DFT results

Compound  Space group  Theory  Result
N2SiZr4  Cmcm  r2SCAN meta-GGA  imaginary part of the interband dielectric function at 0.5 eV 46; imaginary part of the interband dielectric function at 0.75 eV 49; imaginary part of the interband dielectric function at 1 eV 41; imaginary part of the interband dielectric function at 1.25 eV 28; imaginary part of the interband dielectric function at 1.5 eV 25; imaginary part of the interband dielectric function at 2 eV 19
Ni2PtSe6  C2/m  r²SCAN+rVV10  Ni 3d partial density of states at the Fermi level per eV per Ni atom 0.61; Pt 5d partial density of states at the Fermi level per eV per Pt atom 0.22; Se 4p partial density of states at the Fermi level per eV per Se atom 0.37
FNb3O7  Cm  r2SCAN meta-GGA  bulk-to-shear modulus ratio 1.99; longitudinal sound velocity 7.69 km s⁻¹; shear sound velocity 4.22 km s⁻¹; average acoustic velocity 4.70 km s⁻¹; Debye temperature θD 607 K; theoretical minimum κL 1.7 W m⁻¹ K⁻¹
HgInAsSe  R3m  HSE06 hybrid DFT  calculated band gap 0.2 eV
LaZn7  Immm  r2SCAN meta-GGA  mean Bader basin volume V_Bader of La 23.0 Å^3; mean Bader basin volume V_Bader of Zn 16.7 Å^3
Ge3Rh2Y3  Cmcm  r2SCAN meta-GGA  real relative permittivity (n² − k²) at 633 nm 2.3; ε2 at 633 nm 15
Mg5In4Sn  P4/mmm  r2SCAN meta-GGA  In 5s partial density of states at the Fermi level per eV per In atom 0.085; In 5p partial density of states at the Fermi level per eV per In atom 0.39; Sn 5s partial density of states at the Fermi level per eV per Sn atom 0.075; Sn 5p partial density of states at the Fermi level per eV per Sn atom 0.45
LaSSn  P4/nmm  r²SCAN+rVV10  Vzz(La) 0.46 ×10²¹ V/m²; ηQ(La) 0.00; magnitude of the La quadrupole coupling constant 2.31 MHz; highest zero-field quadrupole resonance frequency of the La nuclei 0.494 MHz; Vzz(Sn) -20.2 ×10²¹ V/m²; ηQ(Sn) 0.00